Computed values

Q: What does r2SCAN+rVV10 give for the band of the Hf-Cl stretch of Cl bonded to Hf (one mode per cell) at the reacting site before the step (O)2HfCl2* + H2O → (O)2HfCl(OH)* + HCl (earlier: HfCl4 binds at O-H and loses Cl as HCl, then the grafted group loses Cl as HCl to another O-H) on a-SiO₂ with 4.1 surface OH sites per nm² (1.5 nm² cell) (remark: such values missed their lab check in r2SCAN+rVV10; one small patch, and a learned potential made the glass; less sure, as it couples to atoms that were held)?
A: The harmonic frequency is 396 1/cm and the harmonic wavenumber after deuteration (H → D) is 399 1/cm.